First-principles data

Sr2TiSnO6 in No. 225 was studied in MACE-MPA-0 (machine-learned potential), where its isotropic shear modulus μ (Hill approximation) equals 92.33 GPa, its aggregate Young's modulus Y (VRH) equals 230.7 GPa, its single-crystal elastic constant C11 equals 285.9 GPa, its single-crystal elastic constant C12 equals 87.18 GPa, its single-crystal elastic constant C44 equals 87.91 GPa and its ν_VRH equals 0.249.
Cd3ZnSe3Te in No. 156 was studied in Stillinger-Weber (force field), where its isotropic shear modulus μ (Hill approximation) equals 28.83 GPa, its aggregate Young's modulus Y (VRH) equals 73.41 GPa, its single-crystal elastic constant C11 equals 92.04 GPa, its single-crystal elastic constant C12 equals 35.00 GPa, its single-crystal elastic constant C13 equals 32.62 GPa and its single-crystal elastic constant C33 equals 101.6 GPa.
Within SevenNet-l3i5 (machine-learned potential), Ba3HfO5 in No. 140 is found to have an isotropic shear modulus μ (Hill approximation) of 28.78 GPa, an aggregate Young's modulus Y (VRH) of 73.92 GPa, a single-crystal elastic constant C11 of 90.68 GPa, a single-crystal elastic constant C12 of 24.92 GPa, a single-crystal elastic constant C13 of 46.31 GPa and a single-crystal elastic constant C33 of 107.2 GPa.
Within PET-OMAD-S (machine-learned potential), ZrGeO4 in Cmmm is found to have an isotropic shear modulus μ (Hill approximation) of 103.3 GPa, an aggregate Young's modulus Y (VRH) of 267.2 GPa, a ν_VRH of 0.293, a longitudinal wave speed c_L in a polycrystal of 7.880 km/s, an aggregate shear-wave velocity V_S of 4.264 km/s and a Θ_D (elastic) of 635.1 K.
1T-hafnium(IV) sulfide was studied in PBE+D3(BJ), where its isotropic shear modulus μ (Hill approximation) equals 29.02 GPa, its aggregate Young's modulus Y (VRH) equals 70.21 GPa, its single-crystal elastic constant C11 equals 147.1 GPa, its single-crystal elastic constant C12 equals 27.27 GPa and its single-crystal elastic constant C13 equals 8.42 GPa.
Within PET-OMAD-S (machine-learned potential), trilithium bismuthide (Li3Bi) in No. 194 is found to have an isotropic shear modulus μ (Hill approximation) of 19.23 GPa, an aggregate Young's modulus Y (VRH) of 45.50 GPa, a single-crystal elastic constant C11 of 62.54 GPa, a single-crystal elastic constant C12 of 11.82 GPa, a single-crystal elastic constant C13 of 2.45 GPa and a single-crystal elastic constant C33 of 57.84 GPa.
Within MACE-MPA-0 (machine-learned potential), CoPd3Ni2 in No. 38 is found to have an isotropic shear modulus μ (Hill approximation) of 58.10 GPa, an aggregate Young's modulus Y (VRH) of 156.6 GPa, a ν_VRH of 0.348, a longitudinal wave speed c_L in a polycrystal of 4.934 km/s, an aggregate shear-wave velocity V_S of 2.385 km/s and a Θ_D (elastic) of 335.8 K.
h-scandium(III) nitride (from an initial WZ structure) was studied in MACE-MPA-0 (machine-learned potential), where its isotropic shear modulus μ (Hill approximation) equals 77.98 GPa, its aggregate Young's modulus Y (VRH) equals 202.5 GPa, its energy difference ΔE vs. the rock salt (B1) structure equals 86.09 meV per atom, its ν_VRH equals 0.299, its longitudinal wave speed c_L in a polycrystal equals 8.616 km/s and its aggregate shear-wave velocity V_S equals 4.617 km/s.